First-principles data

## CsTlAg₂Te₂ (P3̄m1)
r2SCAN+rVV10 results
net moment: 0.00 μB per atom

## Ba₂CoPtO₆ (P3̄m1)
r2SCAN results
remark: the magnetic order is undecided
net moment: 0.10 μB per atom

## Tl₃VO₄ (Imm2)
r2SCAN results
volume: 19.7 Å³ per atom

## LaNiMn2O6 (Immm)
r2SCAN results
energy of formation: -2.27 eV per atom

## OsSi₄As₃P (P1)
r2SCAN results
theoretical band gap: 1.53 eV

## RbRuO₂F₂ (P4/mmm)
r2SCAN+rVV10 results
net moment: 0.00 μB per atom

## spinel Co₂TiO₄ (Fd3̄m)
r2SCAN+rVV10 results
volume: 10.5 Å³ per atom

## Cu₂TcCl₆ (R3̄)
r2SCAN+rVV10 results
volume: 21.1 Å³ per atom

## Cs3OCl (R-3)
an optimally tuned hybrid (PBE-based, with a spin-orbit correction) results
theoretical excess of the least direct gap over the band gap, by the optimally tuned hybrid: 0.05 eV

## TiMnSi (P6̄2m)
r2SCAN results
density: 5.08 g/cm³
energy above competing phases: -104 meV/atom
cohesive energy: 4.86 eV/atom
states at Fermi level: 0.44 per eV per atom

## Sr2CO4 (P-3m1)
r2SCAN results
volume: 12.9 Å³ per atom

## K₂PdF₄ (C2/m)
r2SCAN results
density: 3.60 g/cm³
energy above competing phases: -30 meV/atom
cohesive energy: 3.72 eV/atom

## RbF (R3m)
r2SCAN+rVV10 results
energy of formation: -2.90 eV per atom
observed: RbF (Fm-3m): formation enthalpy -557.7 kJ/mol (298 K)

## CsBr₃ (I4/mcm)
diffusion Monte Carlo on cohesion (with LDA's fixed nodes) results
cohesive energy by diffusion Monte Carlo: 2.24 eV per atom

## K2PdBr6 (Fm-3m)
r2SCAN results
theoretical band gap: 0.61 eV

## Pb₂YSbO₆ (C2/c)
r2SCAN results
density: 8.28 g/cm³
energy above competing phases: 9 meV/atom
cohesive energy: 5.00 eV/atom